formula; space group; method; magnetization M [μB/atom]
cubic TlPd3; Pm-3m, no. 221; r2SCAN; 0.00
tetragonal YbCs2I2Br2; I4/mmm, no. 139; r²SCAN+rVV10; 0.00
monoclinic YAsO3; P21/c, no. 14; r²SCAN+rVV10; 0.00
ThCr2Si2-type Rh2BaAs2; -; r2SCAN; 0.00
cubic Sr3AsN; Pm-3m, no. 221; r²SCAN+rVV10; 0.00
rhombohedral Ti7Sr8GeO24; R-3, no. 148; r2SCAN; 0.00
cubic WHf3C4; Pm-3m, no. 221; PBEsol; 0.00
orthorhombic La4N2S3; Pnnm, no. 58; r2SCAN; 0.00